Computed values

GaO₄Ta(010) surface in Pbcn, d_slab = 5.8 Å by HSE06 hybrid DFT -> EA 3.16 eV
Ga₃InPSb₃(010) surface in P1, d_slab = 10.7 Å by HSE06 hybrid DFT -> EA 3.91 eV
Lu2TiO5 in Cmcm, (001) surface, 5.1 Å film by DFT (PBEsol) -> EA 1.73 eV
AlGa₂P₂Sb(010) surface in Imm2, d_slab = 12.0 Å by MVS -> EA 4.28 eV